PET-OMat-S (machine-learned potential) gives a neutral vacancy (VSi) (site 1 of 3) in open-framework Si (Si24) (36-atom cell, from the pure elements) an E_form of 3.31 eV.
PBEsol predicts that the neutral Ta vacancy (VTa) (3-fold site) in AlTa3C2 MAX phase (48-atom cell, from the pure elements) has an E_form of 3.82 eV.
SevenNet-l3i5 (machine-learned potential) gives a neutral Ni-on-B antisite defect (NiB) (site 3 of 4) in Ni2CoFeB4 (Pm, no. 6) (32-atom cell, from the pure elements) an E_form of 1.82 eV.
PBE predicts that the neutral O vacancy (VO) (site 1 of 6) in Ti3SrBa2O9 (Pmm2, no. 25) (30-atom cell, from the pure elements) has an E_form of 5.36 eV.
PBE+D3(BJ) gives the neutral S vacancy (VS) (site 2 of 4) in ordered Ta0.75Nb0.25S2 (Cm, no. 8) (24-atom cell, from the pure elements) an E_form of 2.93 eV.
LDA gives the neutral Na vacancy (VNa) in rocksalt NaCl (Fm-3m, no. 225) (32-atom cell, Na-rich) (remark: doubtful: it includes the strain energy of another functional's geometry) an E_form of 5.20 eV.
vdW-DF-cx predicts that a neutral In vacancy (site 2 of 5) in Au4In7Sb (Amm2) (24-atom cell, from the pure elements) (remark: doubtful: it includes the strain energy of another functional's geometry) has an E_form of 1.08 eV.
MACE-MPA-0 (machine-learned potential) predicts that a neutral O vacancy (6-fold site) in Sr2ZrTiO6 (I4/m) (30-atom cell, from the pure elements) has an E_form of 5.65 eV.